At the r2SCAN+rVV10 level, 6H hexagonal perovskite RbMgCl3 shows an average on-site force constant of Rb of 21 N/m, an average on-site force constant of Mg of 97 N/m and an average on-site force constant of Cl of 61 N/m.
At the DFT-r2SCAN level, monoclinic Cs3AlO3 in P2_1/c, monoclinic shows an average on-site force constant of Cs of 42 N/m, an average on-site force constant of Al of 423 N/m and an average on-site force constant of O of 164 N/m.
According to DFT-r2SCAN, hexagonal Sr3SbBO3 in P6_3/mmc, hexagonal has an average on-site force constant of Sr of 91 N/m, an average on-site force constant of Sb of 73 N/m, an average on-site force constant of B of 599 N/m and an average on-site force constant of O of 281 N/m.
According to r2SCAN+rVV10, orthorhombic Ba2LaAlTe5 in Cmc2_1, orthorhombic has an average on-site force constant of Ba of 57 N/m, an average on-site force constant of La of 101 N/m, an average on-site force constant of Al of 114 N/m and an average on-site force constant of Te of 75 N/m.
According to r2SCAN+rVV10, monoclinic C12H16MgO8 in P2_1/c, monoclinic has an average on-site force constant of Mg of 183 N/m, an average on-site force constant of H of 232 N/m, an average on-site force constant of C of 816 N/m and an average on-site force constant of O of 466 N/m.
At the DFT-r2SCAN level, monoclinic MnCr2S4 in C2/m, monoclinic shows an average on-site force constant of Mn of 73 N/m, an average on-site force constant of Cr of 181 N/m and an average on-site force constant of S of 142 N/m.
According to r2SCAN+U, SrLaCoO4 in I4mm has an average on-site force constant of Sr of 139 N/m, an average on-site force constant of La of 203 N/m, an average on-site force constant of Co of 406 N/m and an average on-site force constant of O of 164 N/m.
At the DFT-r2SCAN level, TbMn2Si2 in I4/mmm shows an average on-site force constant of Tb of 117 N/m, an average on-site force constant of Mn of 144 N/m and an average on-site force constant of Si of 157 N/m.
At the DFT-r2SCAN level, monoclinic AuPO4 in C2/c, monoclinic shows an average on-site force constant of Au of 498 N/m, an average on-site force constant of P of 924 N/m and an average on-site force constant of O of 357 N/m.
According to DFT-r2SCAN, tetragonal BaMnAsF in P4/nmm, tetragonal has an average on-site force constant of Ba of 92 N/m, an average on-site force constant of Mn of 99 N/m, an average on-site force constant of As of 109 N/m and an average on-site force constant of F of 61 N/m.
According to r2SCAN+rVV10, cubic SrCaAuSb in F-43m, cubic has an average on-site force constant of Sr of 70 N/m, an average on-site force constant of Ca of 48 N/m, an average on-site force constant of Au of 16 N/m and an average on-site force constant of Sb of 74 N/m.
At the r2SCAN+rVV10 level, tetragonal In2SiTe in I-42d, tetragonal shows an average on-site force constant of In of 112 N/m, an average on-site force constant of Si of 162 N/m and an average on-site force constant of Te of 92 N/m.
According to DFT-r2SCAN, ThPb3 in Pm-3m has an average on-site force constant of Th of 54 N/m and an average on-site force constant of Pb of 61 N/m.
According to r2SCAN+rVV10, triclinic TeSe3O in P1, triclinic has an average on-site force constant of Te of 236 N/m, an average on-site force constant of Se of 109 N/m and an average on-site force constant of O of 177 N/m.
According to DFT-r2SCAN, orthorhombic Ba2Ta2O7 in Cmcm, orthorhombic has an average on-site force constant of Ba of 127 N/m, an average on-site force constant of Ta of 509 N/m and an average on-site force constant of O of 203 N/m.
At the r2SCAN+U level, orthorhombic Mn2HfWO8 in Cmmm, orthorhombic shows an average on-site force constant of Mn of 283 N/m, an average on-site force constant of Hf of 358 N/m, an average on-site force constant of W of 588 N/m and an average on-site force constant of O of 227 N/m.
According to DFT-r2SCAN, orthorhombic CsK2AuO2 in Pnma, orthorhombic has an average on-site force constant of Cs of 40 N/m, an average on-site force constant of K of 41 N/m, an average on-site force constant of Au of 196 N/m and an average on-site force constant of O of 123 N/m.
According to DFT-r2SCAN, D011 NiAl3 has an average on-site force constant of Ni of 165 N/m and an average on-site force constant of Al of 118 N/m.
According to DFT-r2SCAN, SrLaON in R3m has an average on-site force constant of Sr of 106 N/m, an average on-site force constant of La of 170 N/m, an average on-site force constant of O of 67 N/m and an average on-site force constant of N of 106 N/m.
At the r2SCAN+rVV10 level, Y2C electride shows an average on-site force constant of Y of 135 N/m and an average on-site force constant of C of 113 N/m.
According to r2SCAN+rVV10, CrZr3S8 in R-3m has an average on-site force constant of Cr of 122 N/m, an average on-site force constant of Zr of 156 N/m and an average on-site force constant of S of 121 N/m.
According to r2SCAN+U, KNiAl2(PO4)3·2H2O in C2/c has an average on-site force constant of K of 21 N/m, an average on-site force constant of Ni of 201 N/m, an average on-site force constant of Al of 385 N/m, an average on-site force constant of H of 269 N/m, an average on-site force constant of P of 1055 N/m and an average on-site force constant of O of 409 N/m.
At the DFT-r2SCAN level, monoclinic SnTaO3 in C2, monoclinic shows an average on-site force constant of Sn of 97 N/m, an average on-site force constant of Ta of 518 N/m and an average on-site force constant of O of 231 N/m.
According to DFT-r2SCAN, monoclinic Ni2GeSi in P2_1/m, monoclinic has an average on-site force constant of Ni of 155 N/m, an average on-site force constant of Ge of 159 N/m and an average on-site force constant of Si of 166 N/m.
According to r2SCAN+rVV10, RbLaSe2 in R-3m has an average on-site force constant of Rb of 33 N/m, an average on-site force constant of La of 112 N/m and an average on-site force constant of Se of 71 N/m.
According to DFT-r2SCAN, Ho2Sn2O7 pyrochlore has an average on-site force constant of Ho of 181 N/m, an average on-site force constant of Sn of 463 N/m and an average on-site force constant of O of 214 N/m.
At the DFT-r2SCAN level, trigonal Tm2O2(CN2) in P-3m1, trigonal shows an average on-site force constant of Tm of 265 N/m, an average on-site force constant of C of 877 N/m, an average on-site force constant of O of 220 N/m and an average on-site force constant of N of 496 N/m.
At the DFT-r2SCAN level, rhombohedral K2Cd(CO3)2 in R-3m, rhombohedral shows an average on-site force constant of K of 50 N/m, an average on-site force constant of Cd of 140 N/m, an average on-site force constant of C of 856 N/m and an average on-site force constant of O of 366 N/m.
According to DFT-r2SCAN, monoclinic KSbO2 in C2/c, monoclinic has an average on-site force constant of K of 42 N/m, an average on-site force constant of Sb of 328 N/m and an average on-site force constant of O of 168 N/m.
At the DFT-r2SCAN level, trigonal BaPt2O6 in P-31m, trigonal shows an average on-site force constant of Ba of 68 N/m, an average on-site force constant of Pt of 682 N/m and an average on-site force constant of O of 214 N/m.
At the DFT-r2SCAN level, orthorhombic AgF2 shows an average on-site force constant of Ag of 212 N/m and an average on-site force constant of F of 88 N/m.
At the r2SCAN+rVV10 level, monoclinic BaMnSe2 in P2_1/c, monoclinic shows an average on-site force constant of Ba of 72 N/m, an average on-site force constant of Mn of 98 N/m and an average on-site force constant of Se of 88 N/m.